Computed values

HfO2(-111) (monoclinic, chlorinated surface, 9.2 Cl/nm²), reaction Hf(CH3)3* + Cl* → Hf vacancy + HfCl(CH3)3(g) at a top Hf atom (originally bonded to 4 O and 3 Cl), 1.31 nm² cell by r2SCAN+rVV10 (remark: not checked against measurements; includes the strain of a crowded layer; may include a rearrangement of the surface) → desorption energy of the etch product 1.60 eV
HfF4 in the amorphous phase, reaction Hf(py)* + 4 F* → Hf vacancy + HfF4(py)(g) (py = pyridine) at a top Hf atom (originally bonded to 6 F), 1.39 nm² cell by HSE06-D3(BJ)//r2SCAN+rVV10 (remark: not checked against measurements; one site of one small amorphous model) → desorption energy of the etch product 3.37 eV
fluorinated alpha-Al2O3(0001), 15.3 F/nm², reaction Al(Me2amd)3* → Al vacancy + Al(Me2amd)3(g) (Me2amd = N,N'-dimethylacetamidinate) at a top Al atom (originally bonded to 3 O and 3 F), 1.37 nm² cell by ωB97M-V//r2SCAN+rVV10 (remark: not checked against measurements; a state may be metastable) → desorption energy of the etch product 1.01 eV
fluorine-terminated m-ZrO2(-111) with a F surface density of 18.0 nm⁻², reaction ZrCl4* → Zr vacancy + ZrCl4(g) at a top Zr atom (originally bonded to already come out onto the surface, 6.4 Å from its site, and has 6 F), in a rebuilt form of the surface, 1.33 nm² cell by rev-vdW-DF2//r2SCAN+rVV10 (remark: not checked against measurements; a state may be metastable; the surface has many rebuilt forms, and lower ones may exist; the surface is metastable, as it has a lower form) → desorption energy of the etch product 1.60 eV